* Si, C_i–N_i complex, charge 0, spin 1/2, about Cs symmetry, nucleus: Si with 4 Si at 2.32 to 2.36 Å, 3.36 Å from the atom with the most spin, mean of 2 alike: HSE06 (remark: the isotropic part lacks core polarization) eigenvalue of A(²⁹Si) closest to zero -46.8 MHz, ²⁹Si principal hyperfine coupling constant (intermediate in magnitude) -47.3 MHz, largest-magnitude principal value of the ²⁹Si hyperfine tensor -62.9 MHz